Computed values

formula & space group & theory & ZT_max (p-type, T = 600 K, κ$_{ph}$ scaled from 300 K) \\
\hline
ordered CuTe$_{0.5}$Se$_{1.5}$ & Cc & derived from AMSET without the carriers' screening of phonons (r2SCAN's bands fitted to HSE06's, with spin-orbit coupling), and from the phonons' Boltzmann equation (r2SCAN) & 1.493 \\
ordered CsTe$_{0.5}$Se$_{1.5}$ & P2$_{1}$/c & derived from AMSET without the carriers' screening of phonons (r2SCAN's bands fitted to HSE06's, with spin-orbit coupling), and from the phonons' Boltzmann equation (r2SCAN+rVV10) & 0.171 \\
ScRhTe & F-43m & derived from AMSET without the carriers' screening of phonons (r2SCAN's bands fitted to HSE06's, with spin-orbit coupling), and from the phonons' Boltzmann equation (r2SCAN) & 0.214 \\
ZrSiO3 & R-3 & derived from AMSET without the carriers' screening of phonons (r2SCAN's bands fitted to HSE06's, with spin-orbit coupling), and from the phonons' Boltzmann equation (r2SCAN+U+rVV10) & 0.0448 \\